Formula  Symmetry  System  Theory  Remark  Result
beta-Ga2O3  C2/m, No. 12  hafnium–beryllium defect pair (Hf_Ga–Be_Ga), charge +1, spin 1/2, on the Ga site with 4 O at a mean 1.84 Å and the Ga site with 6 O at a mean 2.00 Å, about C1 symmetry, nucleus: O with 1 Be at 1.60 Å and 2 Ga at 1.83 to 1.94 Å, 2.66 Å from the atom with the most spin  r2SCAN on HSE06 geometries  -  CQ(¹⁷O) 5.04 MHz; site spin magnetisation (Voronoi-cell integration) 0.045 electrons
sapphire (Al2O3)  -  hafnium–carbon defect pair (Hf_Al–C_Al), charge +1, spin 1/2, about C3 symmetry, nucleus: Al with 6 O at 1.84 to 1.96 Å, 2.95 Å from the atom with the most spin, mean of 3 alike  PBEsol on HSE06 geometries  this charge is never the stable one; the isotropic part lacks core polarization  ²⁷Al Fermi contact coupling A_iso 6.93 MHz; ²⁷Al dipolar hyperfine coupling b (A∥ = a_iso + 2b) 0.95 MHz
amorphous SiO2 with 4.1 OH/nm²  -  band of the Si-O stretch of O bonded to Hf and Si (the lower in wavenumber of 2 such; one mode per cell) at the reacting site after the step (O)2Hf(NEtMe)2* + H2O → (O)2Hf(NEtMe)(OH)* + HNEtMe (earlier: Hf(NEtMe)4 binds at O-H and loses NEtMe as HNEtMe, then the grafted group loses NEtMe as HNEtMe to another O-H), lateral cell size 1.5 nm²  PBEsol  one small patch, and a learned potential made the glass; the product may have lower forms  mean bond distance of the stretching bonds 1.612 angstrom
gas-phase reaction Li(OAc) → Li + OAc  -  -  CCSD(T)//PBE0-D3(BJ)  not checked against measurements; the program warned about an electronic state  enthalpy of bond dissociation at 298 K 509.8 kJ/mol
single Au adatom at a close-packed step of Ir(100)  -  -  transition-state theory on r2SCAN+rVV10  this method missed its lab check on barriers  interlayer mass-transport rate per path, hopping mechanism, downward, at 25 °C 1.1 s⁻¹; interlayer mass-transport rate per path, hopping mechanism, downward, at 100 °C 320 s⁻¹; interlayer mass-transport rate per path, hopping mechanism, downward, at 250 °C 210000 s⁻¹; interlayer mass-transport rate per path, hopping mechanism, downward, at 400 °C 7.5e+06 s⁻¹
alpha-quartz GeO2  P3_121, No. 152  zirconium diffusing interstitially, path: the lowest for long-range travel along one line, charge +4  r2SCAN  not checked against measurements  activation energy for migration 0.92 eV
amorphous In-Zn mixed oxide with a molar In-to-Zn ratio of 1:5  -  Zn atom (bonded to 5 O; 3.80 Å from the defect) at an O vacancy holding one H (charge -1; as H on metal; the missing O was bonded to 4 Zn; nearest metals Zn at 1.7 Å, Zn at 1.8 Å, Zn at 1.9 Å, Zn at 2.1 Å and Zn at 3.2 Å)  LAK on r2SCAN geometries  such values missed their lab check; a learned potential made the glass; it may ionize in a larger cell; metals trap two of the electrons, and in HSE06 such forms are almost never as stable as charge +1  C_Q(⁶⁷Zn) 20.7 MHz
bare (001) surface of monoclinic HfO2  -  C atom (in C5HF6O2; bonded to 3 F and C; C-F 1.32 to 1.41 Å, C-C 1.56 Å) of reacted hexafluoroacetylacetone (enol) (split into C5HF6O2 (on Hf and O) and H (on O)), adsorbed at an areal density of 0.95/nm²  HSE06 ΔSCF on r2SCAN+rVV10 geometries  its lab check passed, but had no case like this; the surface is metastable, as it has a lower form; other products may be lower; less sure, as electrons probably drifted into a level that the hole pulls down  C 1s core-level binding energy (CLBE, from the surface's pre-adsorption vacuum level, aligned to one measured peak) 297.53 eV
isolated Pt adatom on Os(0001)  -  -  r2SCAN+rVV10  this method missed its lab check on metal adatoms  Ead, free-atom reference (negative for exothermic adsorption) -5.873 eV
an As vacancy near the interface of pseudomorphic In0.5Ga0.5As on InP(001)  -  3.7 Å into the In0.5Ga0.5As from interface 1, at a site bonded to 2 Ga + 2 In  HSE06  one site in one model  spin-only total magnetic moment of the supercell, charge state +1 0.00 μ_B; shortest In···In separation across the vacancy, charge state +1 3.06 angstrom
alpha-Ge  -  phosphorus–phosphorus defect pair (P_Ge–P_Ge), total magnetic moment 1 μB for q = +1 and 0 μB for q = 0  HSE06  the pair isn't bound at some charges; such values missed their lab check  PL FWHM (0 K, electron capture, initial charge +1) 0.11 eV; emission bandwidth at 0 K for hole capture by a center of charge 0 0.11 eV
reaction Mo(N(CH3)2)4* → Mo(CH3NCH2)(N(CH3)2)3* + H* on Si-terminated tetragonal MoSi2(112) precovered with 4.8 H per nm²  -  simulation cell of 1.65 nm² in the surface plane  optB88-vdW//rev-vdW-DF2  the same calculation in rev-vdW-DF2 missed its lab check on clean surfaces' barriers; the surface itself rearranges  transition-state energy relative to the adsorbed reactant 1.02 eV
amorphous In-Ga-Zn oxide (In:Ga:Zn = 1:4:1)  -  O atom (neighbours Ga at 1.85 Å (which has 5 O), Ga at 2.00 Å (6 O), In at 2.13 Å (6 O); 2.84 Å from the defect) at interstitial H (charge -1; as H on metal; nearest metals Ga at 1.5 Å, Ga at 2.6 Å, Ga at 2.6 Å, In at 2.9 Å and Zn at 3.2 Å)  HSE06 ΔSCF on r2SCAN geometries  not checked against measurements; a learned potential made the glass; usually not the lowest form at this charge; includes a lasting rearrangement of the glass; without the cell's charged background, about 0.2 eV higher per unit of positive charge  O 1s core-level binding energy shift relative to the O average in the defect-free film -0.43 eV
an O vacancy near the interface of GeO2 on Ge(001) (model 2)  -  1.5 Å into the Ge from interface 1, total charge +1, reaction: Ge-H-Ge → Ge-Ge + H on a nearby anion  r2SCAN + transition-state theory with a kT/h prefactor  one path at one site in one model; not checked against measurements  common logarithm of the forward rate coefficient in s⁻¹, with zero-point correction, at 125 °C 3.1; common logarithm of the forward rate coefficient in s⁻¹, with zero-point correction, at 400 °C 7.4
rock-salt MgO  -  vacancy–sodium defect pair (v_O–Na_Mg), charge 0, spin 1/2, about C4v symmetry, nucleus: O with 6 Mg at 2.09 to 2.11 Å, 4.66 Å from the atom with the most spin, mean of 4 alike  HSE06  -  smallest-magnitude principal value of the ¹⁷O hyperfine tensor -1.11 MHz; ¹⁷O principal hyperfine coupling constant (middle by magnitude) -1.13 MHz; ¹⁷O principal hyperfine coupling constant (largest in magnitude) -1.55 MHz; core contribution to the ¹⁷O Fermi contact term 0.05 MHz
gaseous MnCp(CO)(NH3)⁺  -  sextet, cation of: ammine(carbonyl)(cyclopentadienyl)manganese  ωB97X-D3(BJ)  a ground state's spin is unsure  integrated spin density on the CO ligand (Hirshfeld partitioning) 0.08; sum of Hirshfeld atomic spin populations over the NH3 ligand 0.07
aqueous cleavage of the B-O bond of [BF3-OSiH3]⁻ (a cluster model of borosilicate glass) by acid hydrolysis with H3O⁺  -  reactants plus 3 explicit H2O, etchant conc. 1 M, direct non-adduct route  PBE0-D3(BJ)/SMD//B3LYP-D4  this method missed its lab check  effective activation Gibbs energy at 25 °C (maximum rise above the lowest preceding minimum, reactants included) 108.8 kJ/mol; log10 of the Eyring rate constant per bond (s⁻¹) at 25 °C and 1 M etchant -6.3
SiO2-covered Si(110) capped with HfO2  -  Si dangling bond (backed by three Si, a centre of the Pb family) with added F near the interface, at a depth of 0.6 Å in Si, measured from interface 4 between its lower (110) face and SiO2  HSE06  one site in one model  spin-only total magnetic moment of the supercell, charge state 0 0.00 μ_B; F–Si bond length, the shortest bond of the F atom, in charge state 0 1.615 angstrom; IAO charge of the F atom, charge state 0 -0.55 e
excess hydrogen atom in a-Ti42C17N41  -  average over simulation cells, without tunneling correction  RPBE + harmonic transition-state theory on rescaled r2SCAN geometries and vibrations  not checked against measurements; for H in metallic glasses such barriers are mostly above the measured ones; a learned potential made the glass; may be off by several orders of magnitude  lg(D/(m²·s⁻¹)) at 25 °C -30.0; lg(D/(m²·s⁻¹)) at 100 °C -25.2; lg(D/(m²·s⁻¹)) at 400 °C -16.7
interstitial hydrogen near the interface of an Al2O3 layer on In-terminated InP(001)  -  4.4 Å into the amorphous Al2O3 from interface 1, the upper cation-terminated (001) face of InP against Al2O3, bonded to 1 O at charge +1, bonded to 2 Al at charge -1  r2SCAN  one site in one model; one charge is only metastable; its depth differs with its charge; the same calculation in HSE06 missed its lab check  trap energy ET − EV for the +1/0 transition, with respect to the InP valence band 3.95 eV; trap energy ET − EV for the +1/-1 transition, with respect to the InP valence band 2.15 eV
a-InGaZnO (In:Ga:Zn = 2:1:2)  -  metal with a share of the trapped electrons at an O vacancy holding one H (charge -1; with two electrons trapped on metals)  r2SCAN ΔSCF  not checked against measurements; a learned potential made the glass; most sites may ionize in a larger cell; some sites include a lasting rearrangement of the glass; most sites are probably less stable than at charge +1  Zn 2p ΔBE spread (1σ over the 5 selected sites that are Zn) 0.40 eV
Ni2 Si1  Pnma, No. 62  Cl at a vacancy trap on the Ni sublattice, minimum-energy site among the crystallographically distinct Ni positions  PBEsol on rescaled r2SCAN geometries  not checked against measurements; the small cell strains the interstitial, raising its energy; includes the vacancy's move to another kind of site  log₁₀ cv for 50% Cl trapping at 100 °C (cv in vacancies per host atom) -31.8; log₁₀ cv for 50% Cl trapping at 400 °C (cv in vacancies per host atom) -18.0; log₁₀ cv for 50% Cl trapping at 800 °C (cv in vacancies per host atom) -11.6
gaseous Ga(SMe)3  -  name: tris(methanethiolato)gallium  binary-encounter-Bethe (BEB) theory on G0W0 levels//ωB97X-D3(BJ)  not checked against measurements  ionization rate constant Kiz for Maxwellian electrons at Te = 2 eV 1e-15 m³/s; ionization rate constant Kiz for Maxwellian electrons at Te = 3 eV 7.2e-15 m³/s; ionization rate constant Kiz for Maxwellian electrons at Te = 5 eV 4.2e-14 m³/s; ionization rate constant Kiz for Maxwellian electrons at Te = 10 eV 1.9e-13 m³/s
reaction Ni(acac)2(g) + Si2H6(g) → Ni(s) + 2 SiH3OC(CH3)(CHC(CH3)(O))(g)  -  acac: acetylacetonate  ωB97M(2) with measured sublimation enthalpies  the same calculation in ωB97M-V missed its lab check  heat of reaction at 298 K (ΔH) -0.63 eV